{"compound": "BiHgSbS4", "space_group": "C2/m", "method": "r²SCAN", "r2SCAN-calculated ε_inf": 9.60}
{"compound": "Mg4Zr13O30", "space_group": "P-1", "method": "r²SCAN", "r2SCAN-calculated ε_inf": 4.51}
{"compound": "Rb3MgTiBr9", "space_group": "P6_3", "method": "r²SCAN", "r2SCAN-calculated ε_inf": 3.41}
{"compound": "K2AgInP2", "space_group": "Ibam", "method": "r²SCAN", "r2SCAN-calculated ε_inf": 7.61}
{"compound": "ZrNbO3N", "space_group": "P-1", "method": "r²SCAN", "r2SCAN-calculated ε_inf": 6.80}
{"compound": "MgZn3O4", "space_group": "Pm-3m", "method": "r²SCAN", "r2SCAN-calculated ε_inf": 4.32}
{"compound": "AgMgBeAlTe4", "space_group": "I-4", "method": "r²SCAN", "r2SCAN-calculated ε_inf": 6.75}
{"compound": "MgAlF5", "space_group": "Immm", "method": "r²SCAN", "r2SCAN-calculated ε_inf": 1.91}
{"compound": "Al2S3", "space_group": "Imm2", "method": "r²SCAN", "r2SCAN-calculated ε_inf": 4.45}
{"compound": "WZ GaAs", "method": "r²SCAN", "r2SCAN-calculated ε_inf": 11.07, "observed": "GaAs (cubic, F-43m): electronic permittivity = 10.9"}
{"compound": "wurtzite AlSb", "method": "r²SCAN", "r2SCAN-calculated ε_inf": 10.00, "observed": "AlSb (zincblende, F-43m): electronic permittivity = 9.88 (300 K)"}
{"compound": "SrPb4Te5", "space_group": "I4/m", "method": "r²SCAN", "r2SCAN-calculated ε_inf": 16.58}